PBE+U predicts that orthorhombic ReGdB4 (Pbam, #55) has a maximum site-projected spin moment of 6.860 μ_B.